First-principles data

1. 4H-SiC [P63mc], C on Si's site next to interstitial C, 4H polytype, charge +1, spin 1/2, on the quasi-cubic site of Si, about Cs symmetry, nucleus: C with 4 Si at 1.88 to 1.89 Å, 4.24 Å from the atom with the most spin, mean of 2 alike: r2SCAN on HSE06 geometries (remark: in a test radical the isotropic part was over 25% off the all-electron value) ¹³C isotropic hyperfine parameter a_iso 11.8 MHz, ¹³C anisotropic hyperfine parameter b (A∥ = a + 2b) 1.41 MHz
2. cubic diamond (C), Be_{C}-N_{C}, charge +1, spin 1, about C3v symmetry, nucleus: C with 4 C at 1.49 to 1.55 Å, 1.49 Å from the atom with the most spin, mean of 3 alike: r2SCAN on HSE06 geometries (remark: in a test radical the isotropic part was over 25% off the all-electron value) ¹³C isotropic hyperfine parameter a_iso -4.28 MHz, ¹³C anisotropic hyperfine parameter b (A∥ = a + 2b) 1.00 MHz